Simulation summary

Sc2RuFeO6 (space group R3) was studied in WC, where its volume per atom equals 10.8 Å^3/atom.

Within GFN1-xTB (tight binding), WSSe (space group P3̄m1) is found to have a volume per atom of 17.9 Å^3/atom.

Within SevenNet-0 (machine-learned potential), La₄InSnSi₄ (space group P4/m) is found to have a G_VRH of 21.83 GPa, a Young's modulus (Voigt–Reuss–Hill average) of 58.41 GPa, a single-crystal elastic constant C11 of 69.72 GPa, a single-crystal elastic constant C12 of 47.54 GPa, a single-crystal elastic constant C13 of 54.31 GPa and a single-crystal elastic constant C33 of 104.1 GPa.

Within PBEsol, a two-dimensional structure of SnSc₂Se₄ (remark: doubtful) is found to have an E_vac − E_VBM of 5.50 eV.

Within r²SCAN, In₄NPAs₂ (space group Cm) is found to have a volume per atom of 24.1 Å^3/atom.

Within PBE, anti-CdCl2-type cesium monoxide (ε_biax = -2.4% in the (0001) plane) is found to have an average electron effective mass of 0.46 m_0.

AuCu₃Ge₄ (space group P2/m) was studied in PET-OMAD-S (machine-learned potential), where its volume per atom equals 16.0 Å^3/atom.

Within PET-OMat-S (machine-learned potential), CsSrAl₇Ge (space group P4mm) is found to have a K_0 of 43 GPa.

Within SCAN, MgW (space group Cmmm) (ε_biax = +1.5% in the (001) plane) is found to have a mean density of states in a window of roughly ±0.2 eV centred on E_F of 0.518 states/eV per atom, a mean Fermi speed of 5.164 10⁵ m/s, a strain energy per atom of 9.312 meV per atom and an avg. in-plane stress (+ = tension) of 5.930 GPa.

Ga₄Al₂N₅P (space group P3m1) was studied in LDA, where its volume per atom equals 12.1 Å^3/atom.

bütschliite K₂CaC₂O₆ (uniaxial strain ∥ [11̄00]: +3%) was studied in PBEsol, where its average electron effective mass equals 1.11 m_0.

Within PBEsol, InAlAsP (space group Pmm2) (-1% biaxial strain in the (001) plane) is found to have a lattice constant a of 4.026 Å, a lattice parameter b of 4.051 Å, a c-axis lattice parameter of 5.829 Å, a mass density of 4.326 g/cm3, an average nearest-neighbour interatomic distance of 2.443 Å and a shortest As–neighbor distance in the first coordination shell of 2.452 Å.